Calculated properties

BaLa2Nb2O9 (barium lanthanum niobium oxide) (I4/mmm) was studied in DFT-r2SCAN (remark: doubtful), where its hole mass (harmonic mean over directions) equals 1.763 m_e. Within DFT-r2SCAN, Be4ZnTe5 (I-4m2) is found to have a hole mass (harmonic mean over directions) of 0.310 m_e. Within rVV10, C8H6O4S2W (P-1) (at 3 GPa) (remark: doubtful: the cell isn't fully relaxed) is found to have a hole mass (harmonic mean over directions) of 3.725 m_e. Within r2SCAN+D3(BJ), CH7P7O4 (Pc) (+2% biaxial strain in the (100) plane, other dimensions held) (remark: doubtful) is found to have a hole mass (harmonic mean over directions) of 1.523 m_e.